Calculated properties

Formula, System, Functional, Remark, Result
bare Mo(110), "reaction MoCl5 → MoCl4* + Cl* at a full inhibitor layer of trimethoxy(propyl)silane (bound by Si(nPr)(OMe)3 → SiC5H13O2* + CH2O* + ½ H2; 2.0 per nm²), 1.54 nm² cell", r2SCAN+rVV10, "not checked against measurements; the inhibitors move aside, over an unknown barrier", energy of the adsorbed products relative to the separated reactants -4.13 eV
a-SiO2 with a surface OH coverage of 4.1 per nm², "reaction O-H* + Ru(tmm)(CO)3 → O-Ru(CO)3(tmm·H)* (Ru(tmm)(CO)3 = tricarbonyl(trimethylenemethane)ruthenium) at a full inhibitor layer of butyltrihydroxysilane (bound by Si(nBu)(OH)3 + H* → SiC4H11O2* + H2O; 2.8 per nm²), surface cell area 1.45 nm²", r2SCAN+rVV10, not checked against measurements; one patch of a glass that a learned potential made; the slab has a lower form, energy of the adsorbed products relative to the separated reactants -0.27 eV
CH2C(CH)CH2(ads) → CH2C(C)CH2(ads) + H(ads) on the Ru(10-11) surface, -, optB88-vdW//rev-vdW-DF2, not checked against measurements, reaction energy with each species adsorbed separately -0.46 eV
otherwise Cl-covered Si(001)-2×1, "reaction SiHCl(g) → SiHCl* (addition to dangling bonds; the Si atom bridges the two sites) at the two atoms of one dimer (bare Si and bare Si), 2.36 nm² cell", HSE06-D3(BJ)//r2SCAN+rVV10, not checked against measurements, ΔE from reactants at infinite separation to product -3.40 eV
clean TiN(100), "reaction RuO4 → RuO3* + O* at a full inhibitor layer of trimethoxy(propyl)silane (bound by Si(nPr)(OMe)3 → SiC5H13O2* + CH3O*; 1.7 per nm²), surface cell area 1.78 nm²", rev-vdW-DF2//r2SCAN+rVV10, not checked against measurements; other bonds change too, energy of the adsorbed products relative to the separated reactants -10.20 eV
the reaction CH3NCH* → CH3NC* + H* on Al/Rh-terminated RhAl(110), -, optB88-vdW//rev-vdW-DF2, not checked against measurements, reaction energy with each species adsorbed separately 0.05 eV
the reaction C2H4* → 2 CH2* on N-terminated ε-TaN(10-11), -, optB88-vdW//rev-vdW-DF2, not checked against measurements, reaction energy with each species adsorbed separately -0.26 eV
reaction W((CH3)3CN)2(N(CH3)2)2* + O* → W((CH3)3CN)2(CH3NCH2)(N(CH3)2)* + OH* on W(110), -, rev-vdW-DF2, this method puts whole depositions too far uphill, reaction energy with each species adsorbed separately 0.21 eV
"NH2* -> NH* + H* on RhSi(011) with the MnP structure, Si-terminated, in the b < a < c setting", -, optB88-vdW//rev-vdW-DF2, not checked against measurements, reaction energy with each species adsorbed separately 1.23 eV
SiH3I(a) → SiH2I(a) + H(a) step on the C49-TiSi2(021) slab terminated by Si (bulk cell with a < c < b), -, r2SCAN+rVV10//rev-vdW-DF2, not checked against measurements, reaction energy with each species adsorbed separately -1.31 eV
the reaction Al(N(CH3)2)(dmap)* → Al(dmap)* + N(CH3)2* on Al/Ni-terminated NiAl(110), dmap: 1-dimethylamino-2-propoxide, RPBE//rev-vdW-DF2, this method puts whole depositions too far uphill, reaction energy with each species adsorbed separately 0.61 eV
CCHCHCHC* → CCHCHCC* + H* on Al/Ir-terminated IrAl(110), -, rev-vdW-DF2, not checked against measurements, reaction energy with each species adsorbed separately 0.66 eV
a-WO3 with 4.1 OH/nm² (W native oxide model), "reaction O-H* + MoO2(acac)2 → O-MoO2(acac)* + Hacac (MoO2(acac)2 = bis(acetylacetonato)dioxomolybdenum), surface cell area 1.46 nm²", ωB97M-V//r2SCAN+rVV10, not checked against measurements; one patch of a glass that a learned potential made, E(separated products) − E(separated reactants) -0.91 eV
Si0.5Ge0.5(100)(2×1) with two H per dimer (one on each atom), "etch step (*Ge)(*GeH)(*Si)SiH + F2(g) → (*GeH)(*Si)SiHF + *GeF (F2 breaking the Si-Ge back bond), reacting Si initially bonded to H (1.49 Å), Si (2.36 Å), Ge (2.40 Å) and Ge (2.45 Å), breaking the 2.40 Å bond, cell area 1.22 nm²", HSE06-D3(BJ)//r2SCAN+rVV10, not checked against measurements; one random arrangement of the alloy, energy of the product state with respect to the non-interacting reactants -6.08 eV
SiCl4* → SiCl3* + Cl* on Co/Si-terminated CoSi(100), -, r2SCAN+rVV10//rev-vdW-DF2, not checked against measurements; the slab's lower magnetic state isn't used, reaction energy with each species adsorbed separately -1.22 eV
reaction cyclo[C(CH3)(O)CHCHCHCH]* → (MeCp)* + O* on Ir(111), -, RPBE//rev-vdW-DF2, not checked against measurements, reaction energy with each species adsorbed separately -0.28 eV
elementary step Co(PF2)(PF3)* → Co(PF2)* + PF3* on CoAl(110) with mixed Al/Co termination, -, rev-vdW-DF2, this method puts whole depositions too far uphill, reaction energy with each species adsorbed separately -0.07 eV
cleavage of cyclo[CH(SiI2)CHCHCHCH]* to give C5H5* and SiI2* over Si-terminated IrSi(011) (unit cell with b < a < c), -, rev-vdW-DF2, not checked against measurements, reaction energy with each species adsorbed separately 0.35 eV
the reaction TaI* → Ta* + I* on Al-terminated Al3Ta(110), -, r2SCAN+rVV10//rev-vdW-DF2, this method puts whole depositions too far uphill, reaction energy with each species adsorbed separately 0.79 eV
hydroxylated anatase TiO2(001) (4.7 terminal OH nm⁻²), "reaction O-H* + Hf(NMe2)4 → O-Hf(NMe2)3* + HNMe2 (first ligand exchange), 1.28 nm² supercell", rev-vdW-DF2//r2SCAN+rVV10, "not checked against measurements; charge probably enters the slab's conduction band, so it's sensitive to the k-mesh and method", "reaction energy at the most stable site found, from separated reactants to separated products -1.61 eV"
Al2SiO5 (amorphous), "reaction Si-O + NH3 → Si-NH2 + H-O of one molecule with one Si-O bond, lowest-lying among such bonds considered", rev-vdW-DF2 on r2SCAN+rVV10 geometries, the same calculation in r2SCAN+rVV10 missed its lab check on reaction energies; a learned potential made the glass; the search is unsure in glasses with a metal, "reaction energy ΔE referenced to the isolated molecule and the bare glass, negative if favorable -0.60 eV"
reaction Sc(Cp)* → Sc* + (Cp)* on Al/Sc-terminated Al3Sc(111), -, rev-vdW-DF2, this method puts whole depositions too far uphill, reaction energy with each species adsorbed separately 1.20 eV
otherwise clean GaAs(111)A-2×2, "reaction CH3* + H* → CH4(g) (recombinative desorption) at two bonded surface atoms (Ga-CH3 and As-H), 1.66 nm² supercell", r2SCAN+rVV10, not checked against measurements, "net reaction energy to the desorbed, separated products -0.43 eV; reaction energy to the adsorbed products, before desorption -0.57 eV; energy cost of desorbing the gaseous product from the surface 0.13 eV"
CH2CHCH2* → CH2CHCH* + H* on Ni/Si-terminated NiSi(111), -, RPBE//rev-vdW-DF2, not checked against measurements, reaction energy with each species adsorbed separately 0.34 eV